Computed values

crystal & system & functional & remark & Al 2p binding energy shift relative to the average in amorphous Al$_{2}$O$_{3}$ at 3 to 5.5 Å from the metal [eV] \\
\hline
amorphous Al2O3 between TaN(001) electrodes & Al atom (bonded to 3 O at 1.74 to 2.04 Å and 1 N at 1.89 Å; 2.0 Å into the amorphous Al2O3 from the electrode's outer plane) in a stack & LAK ΔSCF on r2SCAN geometries & atoms' shifts narrowly missed their lab check; one small model of the interface; the stack has a lower, rebuilt form; the shift's zero is unsure by a few tenths of an eV; the frozen core made Al's shifts 12% off in test molecules & -0.93 \\